non-crystalline In-Zn oxide of metal composition In:Zn = 1:1, In atom (bonded to 6 O at 2.09 to 2.28 Å), pristine structure from quench run 3 by LAK on r²SCAN geometries (remark: such values missed their lab check, which had only other elements; a learned potential made the glass; the sign means little, as η is near 1) → quadrupole coupling constant C_Q of ¹¹⁵In -120 MHz
amorphous In-Ga-Zn-O (In:Ga:Zn = 2:2:1), In atom (bonded to 6 O at 2.07 to 2.61 Å), pristine structure from quench run 8 by r²SCAN with semicore states (remark: such values missed their lab check, which had only other elements; a learned potential made the glass) → quadrupole coupling constant C_Q of ¹¹⁵In -149 MHz
InGaZnO4 (amorphous), In atom (neighbours O at 2.06, 2.12, 2.13 and 2.19 Å; H at 1.86 Å; nearest metal In at 3.16 Å; 1.86 Å from the defect) at interstitial H (charge -1; as H on metal; nearest metals In at 1.9 Å, In at 2.2 Å, Ga at 2.6 Å, Ga at 2.6 Å and Zn at 2.8 Å) by HSE06 on r²SCAN geometries (remark: such values missed their lab check, which had only other elements; a learned potential made the glass; usually not the lowest form at this charge) → quadrupole coupling constant C_Q of ¹¹⁵In -194 MHz, η_Q 0.78
amorphous In-Ga oxide (In:Ga = 1:1), In atom (neighbours O at 2.06, 2.09, 2.12, 2.15 and 2.39 Å; nearest metal In at 3.29 Å; 2.2 Å from the defect) at an O vacancy (charge +2; the missing O was bonded to 2 In and 1 Ga; nearest metals In at 2.2 Å, In at 2.2 Å, Ga at 2.3 Å, Ga at 3.5 Å and Ga at 3.5 Å) by r2SCAN meta-GGA (remark: such values missed their lab check, which had only other elements; a learned potential made the glass) → quadrupole coupling constant C_Q of ¹¹⁵In -191 MHz, η_Q 0.58
non-crystalline In-Zn oxide of metal composition In:Zn = 1:2, In atom (with a share of the trapped electrons; neighbours O at 2.22, 2.22, 2.35 and 2.43 Å; nearest metal Zn at 2.69 Å; 1.93 Å from the defect) at an O vacancy holding one H (charge -1; as H on metal; the missing O was bonded to 1 In and 3 Zn; nearest metals In at 1.9 Å, Zn at 1.9 Å, Zn at 2.3 Å, Zn at 2.4 Å and Zn at 3.6 Å) by r2SCAN meta-GGA (remark: such values missed their lab check, which had only other elements; a learned potential made the glass; it may ionize in a larger cell; metals trap two of the electrons, and in HSE06 such forms are almost never as stable as charge +1) → quadrupole coupling constant C_Q of ¹¹⁵In -276 MHz, η_Q 0.82
amorphous In-Ga-Zn oxide (In:Ga:Zn = 5:1:3), In atom (bonded to 5 O; to 6 O without the defect; 2.68 Å from the defect) at an O vacancy (charge 0; the missing O was bonded to 2 In and 2 Zn; nearest metals Zn at 1.7 Å, Zn at 1.8 Å, In at 2.4 Å, In at 2.7 Å and Zn at 2.7 Å) by LAK on r²SCAN geometries (remark: such values missed their lab check, which had only other elements; a learned potential made the glass; the sign means little, as η is near 1) → quadrupole coupling constant C_Q of ¹¹⁵In -214 MHz
In2O3 (amorphous), In atom (bonded to 5 O; to 4 O without the defect; 2.64 Å from the defect) at interstitial H (charge -1; as a hydroxyl; nearest metals In at 2.6 Å, In at 2.7 Å, In at 2.8 Å, In at 2.8 Å and In at 3.1 Å) by LAK on r²SCAN geometries (remark: such values missed their lab check, which had only other elements; a learned potential made the glass; it may ionize in a larger cell; metals trap two of the electrons, and in HSE06 such forms are almost never as stable as charge +1; includes a lasting rearrangement of the glass; the sign means little, as η is near 1) → quadrupole coupling constant C_Q of ¹¹⁵In 183 MHz
amorphous In-Ga-Zn-O (In:Ga:Zn = 3:2:1), In atom (bonded to 6 O at 2.12 to 2.37 Å), pristine structure from quench run 1 by HSE06 on r²SCAN geometries (remark: such values missed their lab check, which had only other elements; a learned potential made the glass) → quadrupole coupling constant C_Q of ¹¹⁵In 301 MHz
amorphous In-Ga-Zn-O (In:Ga:Zn = 10:1:1), In atom (bonded to 6 O; 2.57 Å from the defect) at interstitial H (charge -1; as H on metal; nearest metals In at 1.9 Å, In at 2.2 Å, In at 2.6 Å, In at 3.2 Å and In at 3.3 Å) by r2SCAN meta-GGA (remark: such values missed their lab check, which had only other elements; a learned potential made the glass; usually not the lowest form at this charge) → quadrupole coupling constant C_Q of ¹¹⁵In 123 MHz, η_Q 0.81
amorphous In-Ga-Zn-O (In:Ga:Zn = 1:1:2), In atom (bonded to 6 O at 2.02 to 2.64 Å), pristine structure from quench run 5 by LAK on r²SCAN geometries (remark: such values missed their lab check, which had only other elements; a learned potential made the glass) → quadrupole coupling constant C_Q of ¹¹⁵In -288 MHz
amorphous In-Ga-Zn-O (In:Ga:Zn = 2:1:1), In atom (bonded to 5 O; 3.77 Å from the defect) at an O vacancy (charge 0; the missing O was bonded to 1 In, 1 Ga and 1 Zn; nearest metals Ga at 1.4 Å, In at 1.8 Å, Zn at 2.0 Å, In at 3.6 Å and In at 3.8 Å) by LAK on r²SCAN geometries (remark: such values missed their lab check, which had only other elements; a learned potential made the glass) → quadrupole coupling constant C_Q of ¹¹⁵In -204 MHz
amorphous In-Ga-Zn oxide (In:Ga:Zn = 3:1:1), In atom (bonded to 6 O; 3.74 Å from the defect) at an O vacancy holding two H (charge 0; as two H on metals; the missing O was bonded to 2 In and 2 Zn; nearest metals Zn at 1.9 Å, In at 2.2 Å, Zn at 2.5 Å, In at 2.5 Å and Zn at 3.0 Å) by LAK on r²SCAN geometries (remark: such values missed their lab check, which had only other elements; a learned potential made the glass) → quadrupole coupling constant C_Q of ¹¹⁵In 181 MHz
amorphous In-Ga-Zn-O (In:Ga:Zn = 3:1:2), In atom (bonded to 6 O at 2.08 to 2.36 Å), pristine structure from quench run 5 by LAK on r²SCAN geometries (remark: such values missed their lab check, which had only other elements; a learned potential made the glass) → quadrupole coupling constant C_Q of ¹¹⁵In -162 MHz
amorphous In-Zn oxide (In:Zn = 2:1), In atom (bonded to 6 O at 2.10 to 2.62 Å), defect-free, quenched sample 1 by r2SCAN meta-GGA (remark: such values missed their lab check, which had only other elements; a learned potential made the glass; the sign means little, as η is near 1) → quadrupole coupling constant C_Q of ¹¹⁵In 201 MHz, η_Q 0.91
amorphous In-Ga-Zn-O (In:Ga:Zn = 1:3:6), In atom (bonded to 5 O; to 6 O without the defect; 2.59 Å from the defect) at an O vacancy (charge 0; the missing O was bonded to 2 In, 1 Ga and 1 Zn; nearest metals Zn at 1.8 Å, In at 1.8 Å, Ga at 2.3 Å, In at 2.6 Å and Zn at 3.3 Å) by LAK on r²SCAN geometries (remark: such values missed their lab check, which had only other elements; a learned potential made the glass; it may ionize in a larger cell) → quadrupole coupling constant C_Q of ¹¹⁵In 243 MHz
amorphous In-Ga-Zn-O (In:Ga:Zn = 5:1:6), In atom (bonded to 5 O; 3.22 Å from the defect) at interstitial H (charge -1; as a hydroxyl; nearest metals Zn at 2.5 Å, In at 2.6 Å, In at 2.6 Å, Ga at 2.7 Å and Zn at 2.9 Å) by r2SCAN meta-GGA (remark: such values missed their lab check, which had only other elements; a learned potential made the glass; it may ionize in a larger cell; metals trap two of the electrons, and in HSE06 such forms are almost never as stable as charge +1) → quadrupole coupling constant C_Q of ¹¹⁵In 221 MHz, η_Q 0.66